Calculated properties

At the r²SCAN level, LuAuO2 (space group R-3m) shows an ε_elec from r2SCAN of 5.44.
According to r²SCAN, Li3BN2 (lithium nitridoborate) (space group C2/m, #12) has an ε_elec from r2SCAN of 3.62.